Ba2Pd3P (space group No. 25) by r²SCAN → colour CIELAB (L*) 73, colour CIELAB (a*) -2, colour CIELAB (b*) 3, colour CIELAB (C*) 3